HgCdSe<sub>2</sub>(30-1) surface (Cm, #8), HgCdSe<sub>2</sub> termination above HgCdSe<sub>2</sub>, from the bulk band edges | r2SCAN+rVV10 | conduction band minimum below the vacuum level: 5.58 eV
Cu<sub>2</sub>HgIn<sub>2</sub>S<sub>5</sub> (Cm, #8), substitutional magnesium on the indium site (Mg<sub>In</sub>), Wyckoff 2a (0.79, 0, 0.81), at the chemical potential limit that most favors the defect | r2SCAN with HSE06 band edges | energy of defect formation with the Fermi level at the gap centre: 0.20 eV
wurtzite-derived beta-copper gallium oxide(100) surface, O termination above Ga, O and Cu | r2SCAN | outward relaxation of surface O atoms relative to the slab center: 0.16 angstrom
CaRh<sub>1.5</sub>Cu<sub>0.5</sub>Si<sub>2</sub> (I4/mmm, #139), random alloy | r2SCAN | mean Cu–Si NN distance: 2.39 angstrom | mean Rh–Si NN distance: 2.38 angstrom
GaMo4S8 (R3m), Ga and Mo on each other's sites, charge: 0 | r2SCAN | formation energy of a close antisite pair: 3.19 eV
NaMgAs(100) surface (P4/nmm, #129), half a plane of NaMgAs termination above NaMgAs, from the bulk band edges | r2SCAN | conduction band minimum below the vacuum level: 2.61 eV
barium metatantalate (P-31m, #162), substitutional iron on the tantalum site (Fe<sub>Ta</sub>), defect formation energy minimized over growth conditions | r2SCAN with HSE06 band edges | energy of defect formation with the Fermi level at the gap centre: 0.77 eV
W2B (I4/mcm), (001) surface, ending in half a plane of B over 2 W | r2SCAN | work function: 5.02 eV
MgV4O10·4H2O (P-1), (010) surface, ending in O over O and H, from the bulk band edges | r2SCAN+U | VBM depth below vacuum: 6.02 eV
LaRhCoGe<sub>2</sub> (I4/mmm, #139), random alloy | r2SCAN | formation energy: -0.75 eV per atom
AsTeSe<sub>4</sub>(11-1) surface (C2/m, #12), half a plane of Se termination above Se and AsTe and, on the other side, half a plane of Se termination above Se | r2SCAN+rVV10 | averaged surface energy E<sub>surf</sub>: 0.33 J/m^2 | mean direction-averaged surface stress (tensile positive): -1.1 N/m
GaTeCl (Pnnm, #58) | r2SCAN+rVV10 | electron affinity of the monolayer: 4.10 eV | vertical distance between the top and bottom atoms of a layer: 5.20 angstrom | center-to-center distance between adjacent layers in the bulk: 7.20 angstrom | shortest distance between atoms in adjacent layers: 3.48 angstrom